formula; space group; system; method; remark; result
LaAgGeTe3; P21/m; neutral Te-on-Ge antisite, 24-atom cell; optB88-vdW; -; "theoretical largest Eg near the Fermi energy 0.422 eV; theoretical occupied-unoccupied gap 0.422 eV"
Pt₂Cu(001); I4/mmm, no. 139; t_film = 22.3 Å; PET-OMat-S (machine-learned potential); -; surface energy 1.82 J/m²
Y₂Pt₂In(100); P4/mbm, no. 127; t_film = 11.5 Å; WC; doubtful: it includes the strain energy of another functional's geometry; surface energy 1.61 J/m²
Ti₂Co₂NiSi₄(112̄0); P3̄m1, no. 164; t_film = 7.6 Å; MACE-MPA-0 (machine-learned potential); -; surface energy 1.70 J/m²
Sr₅SSe₄; I4/mmm, no. 139; neutral selenium vacancy (VSe) (site 2 of 2), 30-site supercell, all Δμ = 0 relative to the elemental phases; N12; doubtful: it includes the strain energy of another functional's geometry; defect formation enthalpy ΔHf 4.24 eV
Al₃NP₂; P3m1, no. 156; neutral aluminum vacancy (VAl) (site 6 of 6), 48-site supercell, all Δμ = 0 relative to the elemental phases; PET-OMat-S (machine-learned potential); -; defect formation enthalpy ΔHf 5.11 eV
PtCoNi₂Ge₄; Pm, no. 6; -; PET-OMat-S (machine-learned potential); -; ΔHf -0.32 eV/atom
Sc₂SnN(112̄0); P6₃/mmc, no. 194; t_film = 6.5 Å; DFT (LDA); -; workfunction 3.29 eV